Calculated properties

Within ωB97X-D3(BJ), gaseous NbHEt4⁻ (doublet, anion of: tetraethylhydridoniobium) is found to have a largest C-Nb-H angle of 123 degrees.